Calculated properties

## isolated neutral Si–Ta atom pair, lowest electronic state found, classical scattering by the repulsive part of the potential, by centre-of-mass energy
scalar-relativistic r²SCAN results
remark: not checked against measurements
momentum-transfer cross section at 100 eV: 3.91 Å²
momentum-transfer cross section at 300 eV: 2.41 Å²
momentum-transfer cross section at 1000 eV: 1.24 Å²
momentum-transfer cross section at 3000 eV: 0.631 Å²